{"compound": "interstitial oxygen near the interface between amorphous Al2O3 and the underlying amorphous SiO2", "system": "2.6 Å from interface 1 in the amorphous Al2O3 layer, with 1 Al and 1 Si nearest neighbors at charge +1 versus 1 Al and 1 Si at charge -2", "method": "HSE06", "remark": "one site in one model; includes a wider rearrangement of the stack; the defect moves or rebonds away from this site; not converged with the cell's size; an unsure charge correction; its depth differs with its charge; this method missed its lab check; includes rebonding", "vertical trap level ET − EV(a-Al2O3) for charge -1 → -2 [eV]": 3.31, "reorganization energy in the final charge state, q = -1 → -2 [eV]": 2.11, "vertical trap level ET − EV(a-Al2O3) for charge -2 → -1 [eV]": 0.00, "reorganization energy in the final charge state, q = -2 → -1 [eV]": 1.19, "ΔQ (-1/-2) [amu^½ Å]": 30.6}